Simulation summary

formula & symmetry & system & functional & remark & result \\
\hline
TiO2 & P42/mnm & Cu migration by the interstitial mechanism, rutile, charge +2, unpaired electrons: 1 & HSE06 & - & E_mig along [0 0 1] 0.30 eV \\
wurtzite aluminum nitride & - & diffusion of Al-site Si via Al vacancies, doubly negative & r²SCAN & - & ΔEm for migration in the (0 0 1) plane 3.32 eV; highest solute-jump saddle-point energy Esp 3.32 eV; upper-bound migration barrier for 3D percolation 3.76 eV \\
zinc-blende beryllium selenide & - & Se diffusion via vacancies, ion charge: -2, path: the easiest & r²SCAN on a learned potential's paths & - & migration energy 2.30 eV \\
zinc-blende aluminum arsenide & - & diffusion of interstitial Cu, singly positive & CCSD(T) embedded in RPA+ & The region's orbitals weren't clearly set apart from the rest in both structures, so the two regions may not be alike & migration barrier in all three dimensions 0.58 eV \\
zinc-blende gallium arsenide & - & diffusion of Ga-site Zr via Ga vacancies, doubly negative & HSE06 & - & energy barrier for three-dimensional migration 2.10 eV; highest solute-jump saddle-point energy Esp 0.37 eV \\
zinc-blende ZnSe & - & diffusion of interstitial C, doubly positive & RPA+ on HSE06's orbitals & this method missed its lab check & migration barrier in all three dimensions 0.64 eV \\
C54 titanium disilicide & - & diffusion of Ti-site Ta via Ti vacancies & r²SCAN & - & energy barrier for three-dimensional migration 4.96 eV; highest solute-jump saddle-point energy Esp 4.96 eV \\
CaF2 & Fm-3m & Li migration by the interstitial mechanism, fluorite-type, charge +1 & HSE06 & - & energy barrier for three-dimensional migration 1.10 eV \\